Relaxed structures from a DFT study of Al at the coincidence interface of Rh(111) with two sheets of graphene

They can include metastable forms and reference structures, such as a clean host or a free molecule. Learned potentials proposed many of the starting structures, and made any amorphous part.

A periodic cell (AlC64Rh90), relaxed in r2SCAN+rVV10 with the first 45 atoms held:
155
Lattice="9.3746 2.3196 0 -6.6962 6.9589 0 0 0 22.1977" pbc="T T T"
C -3.356 3.497 15.655
C 5.347 3.485 15.655
C 4 3.873 15.656
C 6.356 4.457 15.656
C 3.663 5.233 15.655
C 4.673 6.205 15.656
C 5.68 2.144 15.91
C 3.005 2.914 15.913
C 7.684 4.075 15.913
C -2.361 4.456 15.91
C 2.336 5.615 15.91
C 4.34 7.546 15.913
C 4.676 1.186 16.094
C 3.344 1.572 16.113
C 7.012 1.767 16.105
C -0.698 2.72 16.113
C 8.012 2.727 16.094
C 1.674 3.304 16.094
C -1.03 4.066 16.094
C 1.343 4.65 16.105
C -2.7 5.798 16.105
C -4.032 6.185 16.094
C 2.008 6.963 16.094
C 3.008 7.923 16.113
C 2.346 0.584 16.37
C 0.992 0.979 16.419
C 0.657 2.349 16.37
C 9.347 2.323 16.37
C -0.012 5.023 16.354
C -0.347 6.391 16.391
C -1.7 6.785 16.354
C 0.67 7.366 16.354
Rh 0.968 2.531 18.628
Rh 9.034 2.502 18.628
Rh -0.329 4.842 18.623
Rh -4.348 7.182 18.628
Rh -1.699 7.15 18.623
Rh 0.985 7.182 18.623
Rh -1.703 2.513 18.7
Rh 3.668 2.546 18.7
Rh 6.334 2.536 18.697
Rh -3.027 4.827 18.697
Rh 5.01 4.845 18.724
Rh 2.348 4.853 18.697
Rh 3.69 7.157 18.7
Rh 0.995 0.98 0.81
Rh 3.678 0.978 0.802
Rh -3.026 3.3 0.803
Rh -0.348 3.305 0.805
Rh 2.334 3.301 0.805
Rh 5.012 3.301 0.803
Rh 7.689 3.3 0.805
Rh -4.365 5.616 0.81
Rh -1.686 5.619 0.799
Rh 0.992 5.619 0.799
Rh 3.67 5.617 0.802
Rh -0.347 7.938 0.798
Rh 2.328 7.935 0.807
Rh -1.686 2.526 2.999
Rh 0.994 2.527 3.001
Rh 3.669 2.529 2.999
Rh 6.352 2.525 2.995
Rh 9.03 2.531 3.004
Rh -3.023 4.849 2.995
Rh -0.348 4.846 3.002
Rh 2.329 4.844 2.995
Rh 5.011 4.846 2.994
Rh -4.362 7.168 3.004
Rh -1.684 7.17 2.994
Rh 0.993 7.167 2.994
Rh 3.67 7.167 3.003
Rh -0.348 1.741 5.177
Rh 2.33 1.762 5.197
Rh 5.01 1.755 5.197
Rh -1.685 4.075 5.197
Rh 0.993 4.078 5.196
Rh 3.671 4.079 5.198
Rh 6.351 4.075 5.198
Rh -5.703 6.394 5.2
Rh -3.036 6.402 5.173
Rh -0.347 6.395 5.196
Rh 2.345 6.401 5.174
Rh 5.017 6.394 5.197
Rh 0.989 8.709 5.195
Rh 0.995 0.983 7.359
Rh 3.671 0.977 7.357
Rh -3.022 3.305 7.371
Rh -0.346 3.309 7.364
Rh 2.33 3.303 7.368
Rh 5.012 3.305 7.369
Rh 7.696 3.306 7.359
Rh -4.365 5.62 7.363
Rh -1.68 5.618 7.364
Rh 0.989 5.617 7.366
Rh 3.668 5.625 7.363
Rh -0.345 7.939 7.367
Rh 2.331 7.943 7.36
Rh -1.694 2.542 9.521
Rh 0.989 2.526 9.516
Rh 3.666 2.528 9.521
Rh 6.364 2.518 9.518
Rh 9.033 2.54 9.512
Rh 2.324 4.826 9.519
Rh -3.026 4.858 9.52
Al -0.348 4.852 9.483
Rh 5.018 4.856 9.538
Rh -4.348 7.169 9.513
Rh -1.667 7.177 9.51
Rh 0.996 7.164 9.513
Rh 3.656 7.16 9.518
C 5.362 3.513 12.54
C 5.027 4.87 12.473
C 3.684 5.258 12.542
C -1.668 1.777 12.638
C 4.357 2.547 12.614
C 3.016 2.936 12.629
C -2.001 3.132 12.639
C 6.7 3.127 12.617
C -3.34 3.52 12.551
C 2.68 4.292 12.623
C -3.675 4.872 12.626
C -5.018 5.258 12.626
C 3.35 6.612 12.615
C 0.004 0.037 12.714
C 2.349 0.617 12.717
C 4.692 1.197 12.75
C -0.331 1.391 12.714
C 7.033 1.777 12.747
C 2.014 1.971 12.709
C 0.674 2.358 12.734
C -5.353 6.609 12.701
C 2.013 6.997 12.748
C 0.34 3.711 12.792
C -1 4.096 12.788
C 1.345 4.678 12.771
C -1.335 5.449 12.845
C -2.673 5.835 12.765
C 1.01 6.031 12.829
C -3.008 7.189 12.763
C -0.666 7.77 12.817
C 1.677 8.35 12.755
C -0.33 6.417 12.888
Rh 2.324 1.747 20.843
Rh 5.012 1.74 20.832
Rh -0.338 1.751 20.84
Rh -1.675 4.082 20.834
Rh 0.986 4.06 20.824
Rh 3.662 4.065 20.842
Rh 6.361 4.068 20.842
Rh -5.706 6.402 20.846
Rh -3.034 6.403 20.821
Rh -0.347 6.392 20.824
Rh 2.319 6.397 20.83
Rh 5.008 6.405 20.843
Rh 1.007 8.713 20.824

A periodic cell (AlC64Rh90), relaxed in r2SCAN+rVV10 with the first 45 atoms held:
155
Lattice="9.3746 2.3196 0 -6.6962 6.9589 0 0 0 22.1977" pbc="T T T"
C -3.356 3.497 15.655
C 5.347 3.485 15.655
C 4 3.873 15.656
C 6.356 4.457 15.656
C 3.663 5.233 15.655
C 4.673 6.205 15.656
C 5.68 2.144 15.91
C 3.005 2.914 15.913
C 7.684 4.075 15.913
C -2.361 4.456 15.91
C 2.336 5.615 15.91
C 4.34 7.546 15.913
C 4.676 1.186 16.094
C 3.344 1.572 16.113
C 7.012 1.767 16.105
C -0.698 2.72 16.113
C 8.012 2.727 16.094
C 1.674 3.304 16.094
C -1.03 4.066 16.094
C 1.343 4.65 16.105
C -2.7 5.798 16.105
C -4.032 6.185 16.094
C 2.008 6.963 16.094
C 3.008 7.923 16.113
C 2.346 0.584 16.37
C 0.992 0.979 16.419
C 0.657 2.349 16.37
C 9.347 2.323 16.37
C -0.012 5.023 16.354
C -0.347 6.391 16.391
C -1.7 6.785 16.354
C 0.67 7.366 16.354
Rh 0.968 2.531 18.628
Rh 9.034 2.502 18.628
Rh -0.329 4.842 18.623
Rh -4.348 7.182 18.628
Rh -1.699 7.15 18.623
Rh 0.985 7.182 18.623
Rh -1.703 2.513 18.7
Rh 3.668 2.546 18.7
Rh 6.334 2.536 18.697
Rh -3.027 4.827 18.697
Rh 5.01 4.845 18.724
Rh 2.348 4.853 18.697
Rh 3.69 7.157 18.7
Rh 0.997 0.976 0.815
Rh 3.678 0.978 0.802
Rh -3.028 3.3 0.802
Rh -0.348 3.305 0.802
Rh 2.333 3.3 0.807
Rh 5.01 3.3 0.804
Rh 7.686 3.304 0.814
Rh -4.364 5.615 0.805
Rh -1.687 5.618 0.804
Rh 0.991 5.616 0.796
Rh 3.671 5.614 0.805
Rh -0.348 7.938 0.797
Rh 2.323 7.929 0.812
Rh -1.686 2.517 2.997
Rh 0.988 2.528 3.003
Rh 3.667 2.524 3.003
Rh 6.349 2.519 2.997
Rh 9.029 2.525 3.003
Rh -0.352 4.846 3
Rh 2.326 4.845 2.998
Rh 5.011 4.845 2.997
Rh -3.022 4.851 3
Rh -4.372 7.171 2.998
Rh -1.688 7.164 3
Rh 0.999 7.166 2.992
Rh 3.676 7.167 3.002
Rh 5.01 1.745 5.197
Rh -0.347 1.752 5.199
Rh 2.331 1.754 5.201
Rh -1.689 4.078 5.202
Rh 0.983 4.078 5.197
Rh 3.671 4.074 5.202
Rh 6.347 4.073 5.2
Rh -5.706 6.389 5.198
Rh -3.021 6.391 5.201
Rh -0.35 6.389 5.202
Rh 2.332 6.392 5.2
Rh 5.017 6.396 5.198
Rh 0.99 8.714 5.196
Rh 1 0.97 7.353
Rh 3.683 0.974 7.365
Rh -3.029 3.313 7.369
Rh -0.362 3.305 7.362
Rh 2.323 3.309 7.363
Rh 5.004 3.288 7.368
Rh 7.692 3.313 7.357
Rh -4.354 5.629 7.365
Al -1.689 5.619 7.394
Rh 0.981 5.608 7.367
Rh 3.686 5.62 7.368
Rh -0.346 7.925 7.364
Rh 2.318 7.937 7.356
Rh -1.687 2.535 9.517
Rh 0.985 2.521 9.503
Rh 3.661 2.527 9.516
Rh 6.36 2.523 9.505
Rh 9.031 2.521 9.498
Rh 2.33 4.845 9.512
Rh 5.01 4.837 9.53
Rh -3.021 4.863 9.496
Rh -0.369 4.851 9.495
Rh -4.358 7.169 9.512
Rh -1.682 7.152 9.492
Rh 0.986 7.153 9.507
Rh 3.663 7.167 9.508
C -3.324 3.52 12.541
C 5.379 3.513 12.533
C 5.044 4.871 12.467
C 3.701 5.259 12.527
C -1.652 1.777 12.624
C 4.374 2.547 12.603
C 3.034 2.936 12.607
C -1.985 3.132 12.611
C 6.717 3.128 12.615
C 2.697 4.293 12.593
C -3.659 4.872 12.618
C -5 5.259 12.627
C 3.367 6.613 12.606
C 0.021 0.038 12.715
C 2.366 0.617 12.711
C 4.709 1.198 12.736
C -0.314 1.392 12.699
C 7.051 1.778 12.741
C 2.031 1.971 12.689
C 0.692 2.359 12.702
C 0.357 3.712 12.735
C -0.982 4.098 12.73
C 1.362 4.679 12.72
C -2.656 5.836 12.74
C -5.335 6.61 12.703
C 2.03 6.998 12.732
C -2.991 7.189 12.749
C -1.317 5.45 12.792
C 1.027 6.031 12.786
C -0.313 6.417 12.844
C -0.649 7.771 12.798
C 1.694 8.35 12.752
Rh -0.337 1.748 20.846
Rh 2.323 1.746 20.843
Rh 5.011 1.738 20.832
Rh -1.675 4.081 20.834
Rh 0.986 4.06 20.823
Rh 3.661 4.064 20.842
Rh 6.362 4.066 20.842
Rh -5.711 6.4 20.846
Rh -3.035 6.402 20.825
Rh -0.348 6.393 20.824
Rh 2.319 6.399 20.833
Rh 5.008 6.404 20.841
Rh 1.006 8.716 20.827

A slab (AlC64Rh90), relaxed in r2SCAN+rVV10 with the first 45 atoms held:
155
Lattice="9.3746 2.3196 0 -6.6962 6.9589 0 0 0 32.23" pbc="T T F"
C -3.356 3.497 9.67
C 5.347 3.485 9.67
C 4 3.873 9.671
C 6.356 4.457 9.671
C 3.663 5.233 9.67
C 4.673 6.205 9.671
C 5.68 2.144 9.925
C 3.005 2.914 9.928
C 7.684 4.075 9.928
C -2.361 4.456 9.925
C 2.336 5.615 9.925
C 4.34 7.546 9.928
C 4.676 1.186 10.109
C 3.344 1.572 10.128
C 7.012 1.767 10.12
C -0.698 2.72 10.128
C 8.012 2.727 10.109
C 1.674 3.304 10.109
C -1.03 4.066 10.109
C 1.343 4.65 10.12
C -2.7 5.798 10.12
C -4.032 6.185 10.109
C 2.008 6.963 10.109
C 3.008 7.923 10.128
C 2.346 0.584 10.385
C 0.992 0.979 10.434
C 0.657 2.349 10.385
C 9.347 2.323 10.385
C -0.012 5.023 10.369
C -0.347 6.391 10.406
C -1.7 6.785 10.369
C 0.67 7.366 10.369
Rh 0.968 2.531 12.643
Rh 9.034 2.502 12.643
Rh -0.329 4.842 12.638
Rh -4.348 7.182 12.643
Rh -1.699 7.15 12.638
Rh 0.985 7.182 12.638
Rh -1.703 2.513 12.715
Rh 3.668 2.546 12.715
Rh 6.334 2.536 12.712
Rh -3.027 4.827 12.712
Rh 5.01 4.845 12.739
Rh 2.348 4.853 12.712
Rh 3.69 7.157 12.715
C 5.218 3.503 6.528
C 4.883 4.858 6.5
C 3.543 5.244 6.541
C 5.888 5.824 6.526
C 6.892 1.765 6.647
C 4.214 2.538 6.588
C 2.874 2.925 6.612
C -2.147 3.118 6.57
C 6.557 3.117 6.572
C -1.144 4.084 6.645
C 7.562 4.084 6.587
C 2.539 4.278 6.595
C -3.822 4.858 6.584
C 3.209 6.597 6.593
C 4.214 7.564 6.609
C 2.205 0.605 6.685
C 4.548 1.186 6.656
C -0.475 1.378 6.658
C 1.87 1.959 6.675
C 0.53 2.345 6.676
C 9.236 2.345 6.675
C 0.196 3.698 6.671
C 1.201 4.664 6.661
C -1.479 5.437 6.675
C -2.818 5.823 6.653
C 0.866 6.017 6.684
C -0.474 6.404 6.705
C -5.496 6.597 6.673
C 1.871 6.984 6.66
C -3.152 7.177 6.678
C -0.809 7.758 6.677
C 1.535 8.337 6.671
Rh 5.012 1.739 14.849
Rh -1.675 4.08 14.847
Rh 0.987 4.059 14.841
Rh -3.034 6.401 14.841
Rh -0.347 6.392 14.84
Rh 1.006 8.713 14.84
Rh -0.337 1.75 14.86
Rh 2.325 1.746 14.86
Rh 3.661 4.064 14.857
Rh 6.361 4.069 14.86
Rh -5.706 6.401 14.858
Rh 2.32 6.397 14.851
Rh 5.007 6.404 14.863
Rh 0.993 0.98 17.025
Rh 3.677 0.979 17.019
Rh -3.028 3.299 17.023
Rh -0.349 3.304 17.021
Rh 2.332 3.301 17.024
Rh 5.011 3.301 17.019
Rh 7.687 3.299 17.022
Rh -4.363 5.617 17.027
Rh -1.686 5.618 17.012
Rh 0.991 5.618 17.013
Rh 3.67 5.618 17.023
Rh -0.346 7.938 17.012
Rh 2.329 7.935 17.019
Rh -1.683 2.521 19.217
Rh 0.992 2.524 19.228
Rh 3.668 2.524 19.216
Rh 6.353 2.522 19.212
Rh 9.03 2.527 19.219
Rh -3.019 4.848 19.217
Rh -0.345 4.845 19.211
Rh 2.327 4.846 19.212
Rh 5.007 4.844 19.214
Rh -4.363 7.169 19.219
Rh -1.684 7.168 19.211
Rh 0.994 7.165 19.211
Rh 3.673 7.173 19.222
Rh -0.345 1.753 21.42
Rh 2.334 1.755 21.42
Rh 5.011 1.756 21.413
Rh -1.695 4.079 21.395
Rh 0.993 4.074 21.416
Rh 3.684 4.08 21.395
Rh 6.356 4.073 21.412
Rh -5.701 6.38 21.401
Rh -3.024 6.397 21.413
Rh -0.346 6.391 21.412
Rh 2.331 6.387 21.413
Rh 5.013 6.392 21.416
Rh 0.996 8.711 21.414
Rh 0.993 0.992 23.595
Rh 3.668 0.981 23.59
Rh -3.023 3.298 23.584
Rh -0.335 3.296 23.593
Rh 2.325 3.293 23.593
Rh 5.007 3.303 23.579
Rh 7.694 3.303 23.591
Rh -4.36 5.62 23.586
Rh -1.684 5.613 23.581
Rh 0.995 5.614 23.59
Rh 3.672 5.62 23.583
Rh -0.345 7.938 23.586
Rh 2.339 7.941 23.58
Rh -1.687 2.525 25.739
Rh 3.672 2.511 25.737
Rh 6.354 2.532 25.737
Rh 9.013 2.534 25.736
Rh -3.009 4.84 25.734
Rh 2.335 4.85 25.738
Rh 4.999 4.837 25.733
Rh -0.332 4.855 25.737
Rh -4.361 7.163 25.739
Rh -1.692 7.167 25.738
Rh 0.997 7.159 25.737
Rh 3.671 7.182 25.734
Al 0.995 2.527 25.77

A slab (C64Rh91), relaxed in r2SCAN+rVV10 with the first 45 atoms held:
155
Lattice="9.3746 2.3196 0 -6.6962 6.9589 0 0 0 32.23" pbc="T T F"
C -3.356 3.497 9.67
C 5.347 3.485 9.67
C 4 3.873 9.671
C 6.356 4.457 9.671
C 3.663 5.233 9.67
C 4.673 6.205 9.671
C 5.68 2.144 9.925
C 3.005 2.914 9.928
C 7.684 4.075 9.928
C -2.361 4.456 9.925
C 2.336 5.615 9.925
C 4.34 7.546 9.928
C 4.676 1.186 10.109
C 3.344 1.572 10.128
C 7.012 1.767 10.12
C -0.698 2.72 10.128
C 8.012 2.727 10.109
C 1.674 3.304 10.109
C -1.03 4.066 10.109
C 1.343 4.65 10.12
C -2.7 5.798 10.12
C -4.032 6.185 10.109
C 2.008 6.963 10.109
C 3.008 7.923 10.128
C 2.346 0.584 10.385
C 0.992 0.979 10.434
C 0.657 2.349 10.385
C 9.347 2.323 10.385
C -0.012 5.023 10.369
C -0.347 6.391 10.406
C -1.7 6.785 10.369
C 0.67 7.366 10.369
Rh 0.968 2.531 12.643
Rh 9.034 2.502 12.643
Rh -0.329 4.842 12.638
Rh -4.348 7.182 12.643
Rh -1.699 7.15 12.638
Rh 0.985 7.182 12.638
Rh -1.703 2.513 12.715
Rh 3.668 2.546 12.715
Rh 6.334 2.536 12.712
Rh -3.027 4.827 12.712
Rh 5.01 4.845 12.739
Rh 2.348 4.853 12.712
Rh 3.69 7.157 12.715
C -3.21 3.419 6.542
C 5.495 3.418 6.541
C 5.16 4.772 6.502
C 3.82 5.159 6.522
C -1.537 1.679 6.63
C 4.49 2.452 6.583
C 3.151 2.839 6.594
C -1.871 3.033 6.607
C 6.833 3.032 6.607
C 2.816 4.192 6.572
C 1.478 4.579 6.648
C -3.545 4.773 6.585
C -4.884 5.159 6.597
C 3.486 6.512 6.574
C 2.148 6.898 6.65
C -0.198 1.293 6.688
C 2.147 1.873 6.664
C 0.807 2.259 6.687
C 0.473 3.613 6.681
C -0.867 3.998 6.67
C -1.202 5.352 6.689
C -2.541 5.738 6.658
C 1.143 5.932 6.676
C -0.197 6.318 6.712
C -5.219 6.511 6.666
C -6.559 6.898 6.688
C -2.876 7.092 6.671
C -4.215 7.478 6.673
C -0.532 7.672 6.689
C -1.871 8.059 6.657
C 1.812 8.251 6.683
C 0.472 8.639 6.671
Rh 5.012 1.739 14.85
Rh -1.675 4.081 14.85
Rh 0.987 4.06 14.84
Rh -3.034 6.403 14.84
Rh -0.347 6.392 14.841
Rh 2.319 6.398 14.85
Rh 1.006 8.713 14.84
Rh -0.337 1.75 14.86
Rh 2.325 1.747 14.86
Rh 3.661 4.064 14.859
Rh 6.361 4.068 14.859
Rh -5.706 6.401 14.859
Rh 5.008 6.404 14.859
Rh 0.992 0.98 17.025
Rh 3.676 0.979 17.021
Rh -3.029 3.301 17.02
Rh -0.35 3.305 17.021
Rh 2.332 3.301 17.024
Rh 5.011 3.301 17.021
Rh 7.686 3.3 17.024
Rh -4.365 5.618 17.023
Rh -1.687 5.62 17.014
Rh 0.991 5.619 17.015
Rh 3.67 5.617 17.02
Rh -0.347 7.939 17.014
Rh 2.327 7.934 17.02
Rh -1.685 2.525 19.219
Rh 0.991 2.525 19.221
Rh 3.667 2.527 19.219
Rh 6.352 2.524 19.215
Rh 9.03 2.527 19.221
Rh -0.348 4.846 19.214
Rh 2.327 4.846 19.214
Rh 5.01 4.847 19.211
Rh -3.024 4.851 19.214
Rh -4.366 7.168 19.221
Rh -1.687 7.168 19.214
Rh 0.994 7.166 19.214
Rh 3.672 7.17 19.219
Rh -0.347 1.755 21.418
Rh 2.333 1.756 21.418
Rh 5.011 1.755 21.413
Rh -1.686 4.074 21.412
Rh 0.993 4.076 21.413
Rh 3.673 4.075 21.413
Rh 6.349 4.074 21.413
Rh -5.702 6.393 21.418
Rh -3.023 6.393 21.413
Rh -0.346 6.394 21.412
Rh 2.333 6.394 21.413
Rh 5.011 6.393 21.413
Rh 0.992 8.712 21.413
Rh 0.993 0.982 23.586
Rh 3.672 0.982 23.585
Rh -3.025 3.301 23.584
Rh -0.346 3.302 23.585
Rh 2.332 3.303 23.586
Rh 5.01 3.301 23.584
Rh 7.689 3.301 23.586
Rh -4.363 5.621 23.586
Rh -1.685 5.621 23.586
Rh 0.992 5.622 23.586
Rh 3.671 5.622 23.583
Rh -0.347 7.94 23.586
Rh 2.331 7.94 23.585
Rh -1.687 2.529 25.734
Rh 0.992 2.53 25.734
Rh 3.67 2.53 25.734
Rh 6.348 2.529 25.734
Rh 9.027 2.53 25.734
Rh -3.026 4.848 25.733
Rh -0.348 4.849 25.735
Rh 5.009 4.849 25.733
Rh 2.331 4.85 25.733
Rh -4.365 7.168 25.734
Rh -1.687 7.169 25.735
Rh 0.992 7.169 25.735
Rh 3.671 7.169 25.734

A slab (AlC64Rh90), relaxed in r2SCAN+rVV10 with the first 45 atoms held:
155
Lattice="9.3746 2.3196 0 -6.6962 6.9589 0 0 0 32.23" pbc="T T F"
C -3.356 3.497 9.67
C 5.347 3.485 9.67
C 4 3.873 9.671
C 6.356 4.457 9.671
C 3.663 5.233 9.67
C 4.673 6.205 9.671
C 5.68 2.144 9.925
C 3.005 2.914 9.928
C 7.684 4.075 9.928
C -2.361 4.456 9.925
C 2.336 5.615 9.925
C 4.34 7.546 9.928
C 4.676 1.186 10.109
C 3.344 1.572 10.128
C 7.012 1.767 10.12
C -0.698 2.72 10.128
C 8.012 2.727 10.109
C 1.674 3.304 10.109
C -1.03 4.066 10.109
C 1.343 4.65 10.12
C -2.7 5.798 10.12
C -4.032 6.185 10.109
C 2.008 6.963 10.109
C 3.008 7.923 10.128
C 2.346 0.584 10.385
C 0.992 0.979 10.434
C 0.657 2.349 10.385
C 9.347 2.323 10.385
C -0.012 5.023 10.369
C -0.347 6.391 10.406
C -1.7 6.785 10.369
C 0.67 7.366 10.369
Rh 0.968 2.531 12.643
Rh 9.034 2.502 12.643
Rh -0.329 4.842 12.638
Rh -4.348 7.182 12.643
Rh -1.699 7.15 12.638
Rh 0.985 7.182 12.638
Rh -1.703 2.513 12.715
Rh 3.668 2.546 12.715
Rh 6.334 2.536 12.712
Rh -3.027 4.827 12.712
Rh 5.01 4.845 12.739
Rh 2.348 4.853 12.712
Rh 3.69 7.157 12.715
C 5.239 3.392 6.537
C 4.904 4.746 6.5
C 3.564 5.133 6.536
C 5.909 5.713 6.523
C 4.234 2.427 6.597
C 2.895 2.813 6.618
C -2.127 3.006 6.574
C 6.578 3.006 6.583
C -1.123 3.972 6.646
C 7.583 3.973 6.596
C 2.56 4.167 6.596
C -3.801 4.746 6.574
C -2.797 5.712 6.647
C 3.229 6.486 6.581
C 4.234 7.452 6.595
C -0.454 1.267 6.663
C 1.891 1.847 6.678
C 0.551 2.233 6.681
C 0.216 3.586 6.675
C 1.222 4.553 6.66
C -1.458 5.325 6.672
C 0.887 5.906 6.68
C -0.453 6.292 6.704
C -5.475 6.485 6.663
C 1.891 6.872 6.652
C -3.132 7.066 6.675
C -4.471 7.452 6.681
C -0.788 7.646 6.681
C -2.127 8.033 6.662
C 1.556 8.226 6.668
C 0.216 8.613 6.653
C 2.56 9.192 6.672
Rh 5.011 1.739 14.848
Rh 0.986 4.059 14.84
Rh -3.031 6.4 14.843
Rh -0.348 6.391 14.84
Rh 2.319 6.397 14.848
Rh 1.006 8.713 14.839
Rh -0.337 1.749 14.858
Rh 2.326 1.746 14.86
Rh -1.679 4.08 14.852
Rh 3.66 4.065 14.859
Rh 6.361 4.07 14.858
Rh -5.704 6.4 14.859
Rh 5.008 6.408 14.862
Rh 0.991 0.981 17.021
Rh 3.678 0.98 17.018
Rh -3.033 3.297 17.026
Rh -0.35 3.304 17.017
Rh 2.332 3.3 17.027
Rh 5.011 3.299 17.017
Rh 7.687 3.299 17.022
Rh -4.365 5.624 17.029
Rh -1.682 5.617 17.02
Rh 0.993 5.618 17.01
Rh 3.669 5.618 17.017
Rh -0.347 7.94 17.013
Rh 2.326 7.934 17.019
Rh -1.68 2.524 19.217
Rh 0.994 2.526 19.222
Rh 3.665 2.529 19.22
Rh 6.351 2.525 19.214
Rh 9.032 2.528 19.221
Rh -0.353 4.848 19.206
Rh 2.327 4.843 19.215
Rh 5.016 4.85 19.205
Rh -3.024 4.851 19.213
Rh -4.366 7.162 19.214
Rh -1.688 7.171 19.212
Rh 0.994 7.164 19.213
Rh 3.67 7.166 19.218
Rh -0.34 1.759 21.417
Rh 2.332 1.762 21.422
Rh 5.003 1.758 21.413
Rh -1.687 4.072 21.412
Rh 0.998 4.074 21.416
Rh 3.669 4.071 21.416
Rh 6.349 4.074 21.414
Rh -5.702 6.393 21.42
Rh -3.021 6.393 21.413
Rh -0.346 6.393 21.413
Rh 2.334 6.384 21.413
Rh 5.011 6.395 21.412
Rh 0.992 8.712 21.415
Rh 0.991 0.997 23.587
Rh 3.658 0.987 23.585
Rh -3.037 3.298 23.575
Rh -0.332 3.311 23.585
Al 2.332 3.3 23.61
Rh 4.997 3.292 23.585
Rh 7.703 3.302 23.584
Rh -4.359 5.633 23.578
Rh -1.676 5.611 23.578
Rh 1.007 5.613 23.588
Rh 3.675 5.604 23.584
Rh 2.327 7.925 23.583
Rh -0.355 7.951 23.585
Rh -1.688 2.53 25.721
Rh 1.004 2.54 25.718
Rh 3.654 2.534 25.717
Rh 6.357 2.535 25.727
Rh 9.03 2.518 25.728
Rh -3.025 4.848 25.718
Rh -0.341 4.848 25.731
Rh 2.336 4.833 25.717
Rh 5.007 4.843 25.73
Rh -4.367 7.174 25.73
Rh -1.688 7.166 25.722
Rh 0.984 7.171 25.728
Rh 3.675 7.168 25.722

A slab (AlC64Rh91), relaxed in r2SCAN+rVV10 with the first 45 atoms held:
156
Lattice="9.3746 2.3196 0 -6.6962 6.9589 0 0 0 32.23" pbc="T T F"
C -3.356 3.497 9.67
C 5.347 3.485 9.67
C 4 3.873 9.671
C 6.356 4.457 9.671
C 3.663 5.233 9.67
C 4.673 6.205 9.671
C 5.68 2.144 9.925
C 3.005 2.914 9.928
C 7.684 4.075 9.928
C -2.361 4.456 9.925
C 2.336 5.615 9.925
C 4.34 7.546 9.928
C 4.676 1.186 10.109
C 3.344 1.572 10.128
C 7.012 1.767 10.12
C -0.698 2.72 10.128
C 8.012 2.727 10.109
C 1.674 3.304 10.109
C -1.03 4.066 10.109
C 1.343 4.65 10.12
C -2.7 5.798 10.12
C -4.032 6.185 10.109
C 2.008 6.963 10.109
C 3.008 7.923 10.128
C 2.346 0.584 10.385
C 0.992 0.979 10.434
C 0.657 2.349 10.385
C 9.347 2.323 10.385
C -0.012 5.023 10.369
C -0.347 6.391 10.406
C -1.7 6.785 10.369
C 0.67 7.366 10.369
Rh 0.968 2.531 12.643
Rh 9.034 2.502 12.643
Rh -0.329 4.842 12.638
Rh -4.348 7.182 12.643
Rh -1.699 7.15 12.638
Rh 0.985 7.182 12.638
Rh -1.703 2.513 12.715
Rh 3.668 2.546 12.715
Rh 6.334 2.536 12.712
Rh -3.027 4.827 12.712
Rh 5.01 4.845 12.739
Rh 2.348 4.853 12.712
Rh 3.69 7.157 12.715
Al 4.737 6.214 4.496
C 5.426 3.43 6.545
C 5.091 4.785 6.531
C -1.606 1.699 6.622
C 4.418 2.471 6.591
C 3.079 2.858 6.61
C -1.934 3.051 6.607
C 6.764 3.051 6.599
C -3.273 3.438 6.57
C 2.738 4.207 6.596
C -3.61 4.798 6.62
C -4.958 5.188 6.64
C 3.743 5.174 6.564
C 3.407 6.535 6.617
C -0.269 1.314 6.686
C 2.075 1.894 6.678
C 0.736 2.28 6.691
C 0.402 3.633 6.685
C -0.937 4.02 6.671
C 1.404 4.599 6.665
C -1.271 5.373 6.694
C -2.606 5.765 6.674
C 1.069 5.952 6.691
C -0.269 6.34 6.717
C -5.292 6.54 6.691
C -6.632 6.921 6.698
C 2.068 6.922 6.673
C -2.946 7.115 6.686
C -4.285 7.501 6.693
C -0.603 7.693 6.688
C -1.942 8.08 6.661
C 1.739 8.274 6.691
C 0.4 8.659 6.667
Rh 5.012 1.739 14.85
Rh 0.987 4.06 14.841
Rh -3.033 6.402 14.841
Rh -0.346 6.392 14.841
Rh 2.319 6.397 14.85
Rh 1.006 8.713 14.841
Rh -0.337 1.749 14.86
Rh 2.325 1.746 14.86
Rh -1.674 4.081 14.85
Rh 3.661 4.064 14.859
Rh 6.362 4.068 14.859
Rh -5.705 6.401 14.86
Rh 5.008 6.404 14.859
Rh 0.992 0.98 17.024
Rh 3.677 0.979 17.02
Rh -3.028 3.3 17.02
Rh -0.35 3.305 17.02
Rh 2.332 3.3 17.023
Rh 5.011 3.301 17.02
Rh 7.687 3.3 17.023
Rh -4.364 5.618 17.023
Rh -1.687 5.619 17.014
Rh 0.992 5.618 17.014
Rh 3.671 5.617 17.02
Rh -0.346 7.939 17.014
Rh 2.327 7.934 17.02
Rh -1.684 2.524 19.218
Rh 0.992 2.525 19.22
Rh 3.668 2.526 19.218
Rh 6.353 2.523 19.213
Rh 9.031 2.527 19.22
Rh -0.347 4.845 19.213
Rh 2.328 4.846 19.213
Rh 5.011 4.846 19.21
Rh -3.023 4.85 19.213
Rh -4.365 7.168 19.22
Rh -1.686 7.167 19.213
Rh 0.995 7.165 19.213
Rh 3.673 7.169 19.218
Rh -0.346 1.754 21.416
Rh 2.334 1.755 21.416
Rh 5.012 1.754 21.411
Rh -1.685 4.073 21.411
Rh 0.994 4.075 21.412
Rh 3.673 4.074 21.412
Rh 6.35 4.073 21.411
Rh -5.701 6.392 21.416
Rh -3.022 6.392 21.412
Rh -0.345 6.393 21.41
Rh 2.334 6.393 21.412
Rh 5.012 6.392 21.411
Rh 0.993 8.712 21.412
Rh 0.994 0.981 23.584
Rh 3.673 0.98 23.583
Rh -3.023 3.3 23.582
Rh -0.345 3.302 23.583
Rh 2.333 3.301 23.584
Rh 5.011 3.3 23.582
Rh 7.69 3.3 23.584
Rh -4.362 5.62 23.584
Rh -1.683 5.62 23.584
Rh 0.994 5.621 23.585
Rh 3.672 5.62 23.582
Rh -0.346 7.939 23.584
Rh 2.332 7.939 23.583
Rh -1.686 2.528 25.733
Rh 0.993 2.529 25.732
Rh 3.671 2.529 25.733
Rh 6.349 2.529 25.733
Rh 9.028 2.529 25.733
Rh -3.025 4.847 25.733
Rh -0.347 4.848 25.733
Rh 2.332 4.849 25.732
Rh 5.011 4.848 25.732
Rh -4.364 7.167 25.733
Rh -1.686 7.168 25.733
Rh 0.993 7.168 25.733
Rh 3.672 7.168 25.733
